First-principles data

Compound & Space group & Case & Method & Remark & Result \\
\hline
Si monovacancy in a free-standing MoSi2N4 monolayer & - & - & r²SCAN+rVV10 & an unsure charge correction; such values missed their lab check & transition level above valence band (-1/-2) 1.01 eV; transition level below conduction band (-1/-2) 0.90 eV; transition level relative to the vacuum level (-1/-2) -4.47 eV \\
3C-SiC & F-43m & Br on C's site & hybrid DFT (HSE06) & - & transition level above valence band (+3/+2) 1.39 eV; transition level below conduction band (+3/+2) 0.84 eV; transition level above valence band (+2/+1) 1.72 eV; transition level below conduction band (+2/+1) 0.51 eV \\
alpha-quartz silicon dioxide & P3221, #154 & Fe_{i} defect, M_tot = 3 μ_B at q = +1, M_tot = 4 μ_B at q = 0, metastable state at q = 0 & DD-r²SCAN & - & transition level above valence band (+1/0) 8.68 eV; transition level below conduction band (+1/0) 1.90 eV \\
wurtzite gallium(III) nitride & - & F_{N}-V_{Ga} pair, net magnetization 1 μB (q = 0), 0 μB (q = -1) & HISS & this method missed its lab check & transition level above valence band (0/-1) 1.97 eV; transition level below conduction band (0/-1) 2.09 eV \\
monoclinic HfO2 & P21/c & Os on Hf's site, in its lowest form at each charge & DFT (r2SCAN) & not checked against measurements & transition level above valence band (+1/0) 2.09 eV; pressure coefficient of the transition level's height above the valence band (+1/0) 6 meV/GPa; pressure coefficient of the transition level's depth below the conduction band (+1/0) 0 meV/GPa \\
oxygen interstitial defect in a-In-Ga-O, In/Ga = 1/2 & - & at a site where it rests at charge 0 as a peroxide ion, with O bonded to Ga at 1.95 Å, In at 2.31 Å, In at 2.54 Å, and O bonded to In at 2.19 Å, In at 2.22 Å, In at 2.49 Å & DFT (r2SCAN) & a learned potential made the glass; not checked against measurements, and a related check on crystals missed; one site in one model & transition level above valence band (0/-2) 0.59 eV \\
nitrogen-on-oxygen substitutional defect in InGaZnO4 (amorphous, low density, 4.75 g/cm³) & - & first shell of the O site before the defect is introduced: Ga at 1.84 Å, In at 2.04 and 2.11 Å & DFT (r2SCAN) & a learned potential made the glass; not checked against measurements, and a related check on crystals missed; one site in one model & transition level above valence band (+1/-1) 0.41 eV \\
α-silicon nitride & - & O_{N} defect, Wyckoff position 6c, coordinated by 3 Si at an average distance of 1.73 Å & hybrid DFT (HSE06) & the host's gap may be too narrow; this method missed its lab check & transition level above valence band (+1/-1) 4.11 eV; transition level below conduction band (+1/-1) 2.02 eV \\